First-principles data

PBEsol run on O replacing N in the TiN(001)/m-HfO2(010)/TiN(001) MIM stack, in the electrode, 4.2 Å from interface 2, coordinated by 6 Ti, 9.4×10¹³ cm⁻² (remark: one site in one model; not checked against measurements) finished: formation energy at the electrode's Fermi level (against O2 molecules and N2 molecules) = -1.66 eV
LAK run on O vacancy in TiN(001)/m-ZrO2(010)/TiN(001), 3-fold Zr-coordinated site in m-ZrO2, 9.8 Å from the electrode's outermost plane at interface 1, 9.2×10¹³ cm⁻² (remark: one site in one model; not checked against measurements) finished: formation energy at the electrode's Fermi level (against O2 molecules) = 6.44 eV, scavenging energy to move this site's O into the electrode (negative if favourable) (on an inner site of the electrode's N in its middle plane, which is pushed towards the interface or into it) = 8.07 eV, scavenging energy to move this site's O into the electrode (negative if favourable) (in a vacancy of N that the electrode already has) = 1.97 eV, energy to move this site's O to the nearer interface (negative if favourable) = 0.86 eV